Computed values

Q: What does LDA give for a neutral vacancy on the nickel sublattice (site 2 of 2) in nickel copper germanide (Ni$_6$CuGe) in P$\bar{6}$m2, #187 (24-atom supercell, referenced to the pure elements) (remark: doubtful: it includes the strain energy of another functional's geometry)?
A: The defect formation enthalpy ΔH$_f$ is 1.65 eV.

Q: What does HSE give for neutral fluorine in an interstitial position in ordered Sn$_{0.375}$Si$_{0.625}$ in Pmm2, #25 (supercell of 32 atoms, under silicon-rich conditions) (remark: doubtful: it includes the strain energy of another functional's geometry)?
A: The defect formation enthalpy ΔH$_f$ is -1.92 eV.

Task: estimate the r2SCAN+D3(BJ)-ATM result for a neutral vacancy on the aluminum sublattice (site 3 of 3) in indium gallium aluminum antimonide (InGa$_3$Al$_3$Sb$_7$) in P1, #1 (28-atom supercell, referenced to the pure elements) (remark: doubtful).
Answer: defect formation enthalpy ΔH$_f$ 2.67 eV

Task: estimate the HSE result for a neutral vacancy on the lithium sublattice in LiH$_2$AsOF$_6$ in Imma, #74 (44-atom supercell, referenced to the pure elements) (remark: doubtful: it includes the strain energy of another functional's geometry).
Answer: defect formation enthalpy ΔH$_f$ 7.41 eV

Task: estimate the r2SCAN+rVV10 result for a neutral vacancy on the sulfur sublattice (site 3 of 4) in niobium tin platinum sulfide (NbSnPt$_2$S$_8$) in C2/m, #12 (24-atom supercell, referenced to the pure elements).
Answer: defect formation enthalpy ΔH$_f$ 2.43 eV

Q: What does r²SCAN give for a neutral vacancy on the silicon sublattice in barium gold indium silicide (BaAuIn$_2$Si) in I4mm, #107 (25-atom supercell, referenced to the pure elements) (remark: doubtful)?
A: The defect formation enthalpy ΔH$_f$ is 1.07 eV.

Q: What does r2SCAN+D3(BJ) give for a neutral vacancy on the lithium sublattice in B3 LiCl (supercell of 54 atoms, under chlorine-rich conditions)?
A: The defect formation enthalpy ΔH$_f$ is 1.41 eV.

Q: What does PBEsol+D3 give for a neutral vacancy on the indium sublattice in ordered In$_{0.25}$Ga$_{0.75}$S in R3m, #160 (32-atom supercell, referenced to the pure elements) (remark: doubtful: it includes the strain energy of another functional's geometry)?
A: The defect formation enthalpy ΔH$_f$ is 3.42 eV.

Task: estimate the WC result for a neutral vacancy on the lanthanum sublattice in double perovskite LiLa$_2$SbO$_6$ (40-atom supercell, referenced to the pure elements) (remark: doubtful: it includes the strain energy of another functional's geometry).
Answer: defect formation enthalpy ΔH$_f$ 13.67 eV

Q: What does GGA-PBEsol give for a neutral vacancy on the nickel sublattice (site 1 of 4) in intermetallic Zr$_2$FeNi$_9$ in P4/mmm, #123 (48-atom supercell, referenced to the pure elements)?
A: The defect formation enthalpy ΔH$_f$ is 2.03 eV.

Q: What does HSE give for a neutral Ga vacancy (5-fold site) in Y2Ni4Ga3Si in P-4m2 (30-atom cell, from the pure elements) (remark: doubtful: it includes the strain energy of another functional's geometry)?
A: The defect formation enthalpy ΔH$_f$ is 2.58 eV.

Q: What does HSE give for a neutral vacancy on the magnesium sublattice in intermetallic Ca$_5$MgGa$_2$ in Fmmm, #69 (32-atom supercell, referenced to the pure elements) (remark: doubtful: it includes the strain energy of another functional's geometry)?
A: The defect formation enthalpy ΔH$_f$ is 0.44 eV.

Task: estimate the HSE result for a neutral K vacancy (5-fold site) in K4ThO4 in C2/m (27-atom cell, from the pure elements) (remark: doubtful: it includes the strain energy of another functional's geometry).
Answer: defect formation enthalpy ΔH$_f$ 3.19 eV

Q: What does GGA-PBEsol give for neutral interstitial tin in zirconium tin sulfide (Zr$_5$Sn$_3$S) in P6$_3$/mcm, #193 (36-atom supercell, referenced to the pure elements)?
A: The defect formation enthalpy ΔH$_f$ is 5.31 eV.

Q: What does r²SCAN give for a neutral vacancy on the strontium sublattice (next to 4 Au and 8 P) in strontium gold phosphide (SrAuP) in Pmmm, #47 (24-atom supercell, referenced to the pure elements)?
A: The defect formation enthalpy ΔH$_f$ is 3.56 eV.

Task: estimate the r²SCAN result for a neutral vacancy on the chlorine sublattice (site 2 of 2) in cesium nickel chloride (Cs$_2$NiCl$_5$) in I4mm, #107 (32-atom supercell, referenced to the pure elements).
Answer: defect formation enthalpy ΔH$_f$ 0.66 eV

Task: estimate the r²SCAN result for neutral antisite iron on the molybdenum sublattice (8-fold site) in intermetallic V$_4$Mo$_3$Fe in P4/mmm, #123 (32-atom supercell, referenced to the pure elements) (remark: doubtful).
Answer: defect formation enthalpy ΔH$_f$ 0.43 eV

Q: What does r²SCAN give for a neutral vacancy on the palladium sublattice (next to 8 Pd and 4 Ti) in intermetallic TiPd$_6$Bi in P4/mmm, #123 (32-atom supercell, referenced to the pure elements)?
A: The defect formation enthalpy ΔH$_f$ is 1.81 eV.

Task: estimate the GGA-PBEsol result for neutral hydrogen in an interstitial position in Ti$_3$Hf$_2$C$_2$N$_3$ in R$\bar{3}$m, #166 (40-atom supercell, referenced to the pure elements).
Answer: defect formation enthalpy ΔH$_f$ 1.37 eV

Task: estimate the GGA-PBEsol result for a neutral vacancy on the strontium sublattice in intermetallic Sr$_2$Au$_6$Zn$_3$ in R$\bar{3}$c, #167 (44-atom supercell, referenced to the pure elements).
Answer: defect formation enthalpy ΔH$_f$ 3.50 eV

Task: estimate the SevenNet-0 (machine-learned potential) result for neutral xenon in an interstitial position in Ac$_3$O$_4$I in P4/mmm, #123 (32-atom supercell, referenced to the pure elements).
Answer: defect formation enthalpy ΔH$_f$ 3.41 eV

Task: estimate the SCAN+rVV10 result for a neutral vacancy on the tantalum sublattice (next to 5 As, 3 P and 3 Ta) in Ta$_3$MoAs$_4$P$_4$ in Cm, #8 (36-atom supercell, referenced to the pure elements) (remark: doubtful: it includes the strain energy of another functional's geometry).
Answer: defect formation enthalpy ΔH$_f$ 4.66 eV

Task: estimate the GGA-PBEsol result for a neutral vacancy on the titanium sublattice in intermetallic TiCoAl$_4$ in Amm2, #38 (36-atom supercell, referenced to the pure elements).
Answer: defect formation enthalpy ΔH$_f$ 1.61 eV

Task: estimate the GGA-PBEsol result for a neutral vacancy on the magnesium sublattice (site 1 of 3) in ordered Mg$_{0.5}$Cd$_{0.5}$S in P3m1, #156 (48-atom supercell, referenced to the pure elements).
Answer: defect formation enthalpy ΔH$_f$ 5.96 eV